Computed values

the reaction AlCl2I* → AlClI* + Cl* on Al/Ni-terminated NiAl(110)
functional: RPBE//rev-vdW-DF2
remark: a pose with a barely broken bond is lower
activation barrier relative to the adsorbed reactant: 0.45 eV

H-transfer step from adsorbed CH3C(C)C(C)CHCHCC to the Ru(0001) surface, CH3C(C)C(C)CHCHCC* → CH2C(C)C(C)CHCHCC* + H*
functional: r²SCAN+rVV10//rev-vdW-DF2
remark: the same calculation in rev-vdW-DF2 missed its lab check
activation barrier relative to the adsorbed reactant: 0.75 eV

NO* + * → N* + O* on Mo(111), with * a surface site
functional: rev-vdW-DF2
remark: this method missed its lab check
activation barrier relative to the adsorbed reactant: 0.11 eV

dissociation of adsorbed SiClF2 into adsorbed SiF2 and Cl on Si/Ti-terminated C54 TiSi2(131) (a < b < c setting)
functional: optB88-vdW//rev-vdW-DF2
remark: the same calculation in rev-vdW-DF2 missed its lab check
activation barrier relative to the adsorbed reactant: 0.00 eV

SiH4* decomposition to SiH3* and H* on the (111) face of rhodium carrying 1.3 acetylacetonate groups per square nanometer, 1.57 nm² cell, acac: acetylacetonate
functional: RPBE//rev-vdW-DF2
remark: it may split as it lands; the path may rise further; only an estimate, as no saddle converged; further bonds break past the saddle; the reactant is unbound in this method, so this means little
activation barrier relative to the adsorbed reactant: 0.01 eV

the reaction CH3CNCH3* → CH3CNCH2* + H* on Ni/Si-terminated NiSi(111)
functional: rev-vdW-DF2
remark: this method missed its lab check; the surface itself rearranges
activation barrier relative to the adsorbed reactant: 1.30 eV

reaction Co(cyclo[CCHCHCHCH])(Cp)* → Co(Cp)* + cyclo[CCHCHCHCH]* on Co/Si-terminated CoSi(100)
functional: RPBE//rev-vdW-DF2
activation barrier relative to the adsorbed reactant: 0.45 eV

Cl-transfer step from adsorbed Al(CH3)3Cl to the Co(0001) surface, Al(CH3)3Cl* → Al(CH3)3* + Cl*
functional: r²SCAN+rVV10//rev-vdW-DF2
remark: the same calculation in rev-vdW-DF2 missed its lab check; a bond is so stretched that an adsorbate may be little more than its pieces; only an estimate, as no saddle converged; a reactant or product has no intact minimum
activation barrier relative to the adsorbed reactant: 0.23 eV

scission of surface-bound Ir(CH2CHCH2)2(CH2CHCH) into surface-bound Ir(CH2CHCH2)2 and CH2CHCH on Ir(111)
functional: rev-vdW-DF2
remark: this method missed its lab check
activation barrier relative to the adsorbed reactant: 0.45 eV

surface decomposition of SiCl3I* to SiCl3* + I* on the Si termination of tetragonal-phase MoSi2(112)
functional: rev-vdW-DF2
remark: this method missed its lab check
activation barrier relative to the adsorbed reactant: 0.38 eV
transition-state energy relative to the gas-phase reactant: -0.14 eV

dissociation of adsorbed CH3CCH into adsorbed CH2CCH and H on the Al/Ir-terminated IrAl(110) surface
functional: optB88-vdW//rev-vdW-DF2
remark: the same calculation in rev-vdW-DF2 missed its lab check
activation barrier relative to the adsorbed reactant: 1.22 eV
transition-state energy relative to the gas-phase reactant: -1.33 eV

decomposition Si3H8* → SiH3SiHSiH3* + H* over MnP-structured RhSi (011), Si termination, axes b < a < c
functional: RPBE//rev-vdW-DF2
remark: it probably has a faster way to split; the reactant is unbound in this method, so this means little
activation barrier relative to the adsorbed reactant: 0.51 eV

surface reaction MoO(NH2)(ads) → Mo(NH)(OH)(ads) on Mo/N-terminated β-Mo2N(001)
functional: RPBE//rev-vdW-DF2
remark: a much lower path may exist
activation barrier relative to the adsorbed reactant: 2.70 eV

CH3CH2CH2* -> CH3CHCH2* + H* on IrSi(011) with Si termination, in the b < a < c setting
functional: rev-vdW-DF2
remark: this method missed its lab check
activation barrier relative to the adsorbed reactant: 1.03 eV

cleavage of hydrogen from surface-bound CH3NH2, with CH3NH and H both staying adsorbed, on θ-CuAl2(001) terminated by aluminum
functional: RPBE//rev-vdW-DF2
activation barrier relative to the adsorbed reactant: 1.00 eV
transition-state energy relative to the gas-phase reactant: 0.36 eV

CH2CHCHC* → CHCHCHC* + H* on the Si-terminated CoSi2(111) surface
functional: rev-vdW-DF2
remark: this method missed its lab check
activation barrier relative to the adsorbed reactant: 0.51 eV